Computed values

Formula, System, Theory, Remark, Ne Bader charge [e], Largest shift in position of a host atom [Å], Distortion energy of the glass matrix [eV], Residual E_strain (gas removed) [eV]
amorphous Y2Si2O7, "one Ne atom, at one cell's bottleneck, in a ring of 3 Y, 2 Si and 5 O atoms, centred 1.42 Å from the nearest atom of the undisturbed glass, closest contact Ne to O 2.32 Å, at the transition state", r2SCAN+rVV10, a learned potential made the glass; bonds of the glass change, -0.04, 1.12, 0.73, 0.12